Simulation summary

| Formula | System | Theory | Remark | Result |
|---|---|---|---|---|
| lone Nb atom on a substrate-free pristine 1H-WSe2 single layer | where it lands, in a periodic sheet of 81 atoms | r2SCAN+rVV10 | - | highest occupied molecular orbital (HOMO) energy with respect to the vacuum on the atom's side of the sheet -4.07 eV; LUMO level, with the atom-side vacuum level as zero -3.40 eV |
| polar orthorhombic (Pca21) ZrO2 with La on 12.5% of the cation sites and compensating vacancies on 3.12% of the O sites | (001) film at +2% biaxial strain, one quasi-random Zr28La4O62 cell | HSE06 on r2SCAN+rVV10 geometries | not checked against measurements; the polar phase is strongly distorted | calculated VBM–CBM gap (counting any defect levels) 5.21 eV |
| gaseous GeBr3I | name: tribromoiodogermane | ωB97X-D3(BJ) | - | Hirshfeld charge on Ge 0.29 e; Hirshfeld charge on each Br atom -0.09 e; Hirshfeld charge on I -0.03 e |
| an O vacancy holding two H in amorphous In-Ga-Zn oxide (In:Ga:Zn = 1:3:2) | Fermi level at the conduction band minimum, against ½O2 and ½H2 | r2SCAN meta-GGA | a learned potential made the glass; not checked against measurements | site-to-site variation (standard deviation) of ΔHf for the defect with charge +2 0.47 eV; site-to-site variation (standard deviation) of ΔHf for the defect with charge 0 0.27 eV |
| adsorbate-free Ru(0001) | surface Ru atom (bonded to H and 9 Ru, and to C of the adsorbate; 0.1 Å above the adsorbate-free surface's top heavy atom; one of 2 alike) beside the adsorbed product of the step Me* → CH2* + H* (earlier: Me is adsorbed alone), coverage 0.99 per nm² | r2SCAN+rVV10 | the product may have lower forms | internuclear distance of the ruthenium-hydrogen bond 1.84 Å; shortest Ru–Ru bond length 2.62 Å; largest bond length d(Ru–Ru) 2.80 Å; d(Ru–C_ads) 2.06 Å |
| manganese–gallium neutral-atom pair in isolation | lowest electronic state found, relative to the separate atoms | scalar-relativistic MP2 | not checked against measurements | interaction energy ΔE_int at 0.25 Å 8258.3 eV; interaction energy ΔE_int at 0.3 Å 5355.3 eV; interaction energy ΔE_int at 0.35 Å 3676.0 eV; interaction energy ΔE_int at 0.4 Å 2550.9 eV; interaction energy ΔE_int at 0.45 Å 1753.8 eV; interaction energy ΔE_int at 0.5 Å 1235.4 eV |
| a-Zn2SiO4 | reaction Si-O + H2O → Si-OH + H-O of one molecule with one Si-O bond, at one 1.65 Å bond picked as typical, with the attacked Si bonded to 4 O, and the leaving O to 1 Si and 2 Zn at angles of 117° and 134° to the bond | r2SCAN on r2SCAN+rVV10 geometries | the same calculation in r2SCAN+rVV10 missed its lab check on reaction energies; a learned potential made the glass; other bonds change too; the search is unsure in glasses with a metal | reaction energy ΔE referenced to the isolated molecule and the bare glass, negative if favorable 0.57 eV |
| diamond cubic Si | Ag on a lattice site (AgSi), charge -2, spin 1/2, about C1 symmetry, nucleus: Si with 4 Si at 2.34 to 2.37 Å, 5.92 Å from the atom with the most spin | DD-PBE0 on HSE06 geometries | - | N↑ − N↓ in the atom's Voronoi cell 0.023 electrons |
| substitutional Pt impurity at a lattice site 4.4 Å beneath the (111) surface of Ir | - | r2SCAN+rVV10 on rescaled rev-vdW-DF2 geometries | the same calculation in rev-vdW-DF2 missed its lab check on pure metals | ΔE_sub (Pt from Pt(s), Ir to Ir(s)) 0.23 eV |
| rutile TiO2 supercell (8 formula units) with 2 In and 2 Sb substituting for Ti atoms | lowest arrangement found, stress-free, space group Cmmm, the ideal rutile cell's axes a ≤ b | DFT-LDA | not checked against measurements; functionals disagree on whether it's polar; undoped rutile TiO2 comes out much too soft; includes local shifts around the defects | ionic dipole moment per unit volume from formal charges 0.0 μC/cm2 |
| amorphous In-Ga-Zn-O (In:Ga:Zn = 2:2:1) | In atom (bonded to 6 O at 2.11 to 2.54 Å), defect-free, quenched sample 3 | LAK on r2SCAN geometries | such values missed their lab check, which had only other elements; a learned potential made the glass | C_Q(¹¹⁵In) -114 MHz |
| amorphous oxide of In and Ga in the atomic ratio 1:1 | O atom (bonded to 2 In and 2 Ga at 1.87 to 2.48 Å), defect-free, quenched sample 1 | r2SCAN meta-GGA | such values missed their lab check; a learned potential made the glass | NQCC C_Q for ¹⁷O -3.23 MHz; electric-field-gradient (EFG) asymmetry η 0.78 |
| amorphous In-Zn oxide (In:Zn = 5:1) | Zn atom (neighbours O at 1.87, 1.95, 2.01 and 2.08 Å; nearest metal In at 2.97 Å), defect-free, quenched sample 2 | r2SCAN meta-GGA | not checked against measurements; a learned potential made the glass | initial-state Zn 1s core-level binding energy shift relative to the Zn average in the defect-free film -0.34 eV |
| gaseous SbH2Me | name: dihydrido(methyl)antimony | ωB97X-D3(BJ) | - | distance from the antimony centre to a ligand hydrogen atom 1.703 Å; distance between the antimony and carbon atoms 2.150 Å; C–Sb–H interatomic angle 95 deg; angle subtended at Sb by two H atoms 92 deg |
| amorphous oxide of Ga and Zn in the atomic ratio 1:5 | O atom (bonded to 1 Ga and 2 Zn; 3.79 Å from the defect) at interstitial H (charge -1; as H on metal; nearest metals Zn at 1.6 Å, Zn at 1.8 Å, Zn at 1.9 Å, Zn at 3.3 Å and Zn at 3.4 Å) | LAK on r2SCAN geometries | such values missed their lab check; a learned potential made the glass; usually not the lowest form at this charge | NQCC C_Q for ¹⁷O 5.08 MHz |
| Al(C2H5)Cp adsorbed on Al-terminated θ-CuAl2(001) | - | optB88-vdW//rev-vdW-DF2 | the same calculation in rev-vdW-DF2 missed its lab check; a bond is so stretched that an adsorbate may be little more than its pieces | formation energy referenced to solid Al and gas-phase CH4 and H2 6.05 eV |